According to r²SCAN, Ti2Fe2RhSn (space group P-3m1) has a bulk modulus of 152 GPa. At the r²SCAN level, LuFeAl2 (space group Cmcm) shows a bulk modulus of 95 GPa. At the r²SCAN level, CaMnFeHfO6 (space group P2_1) shows a bulk modulus of 175 GPa. According to r²SCAN, K2LiRhH6 (space group Fm-3m) has a bulk modulus of 33 GPa. At the r²SCAN level, ZrFeP (space group P-62m) shows a bulk modulus of 170 GPa. According to r²SCAN, CaFe15As32 (space group C2/m) has a bulk modulus of 97 GPa. According to r2SCAN+rVV10, Ti2MnNiGeSi (space group Pmn21) has a bulk modulus of 154 GPa. At the r²SCAN level, ZrIrSb (space group F-43m) shows a bulk modulus of 162 GPa.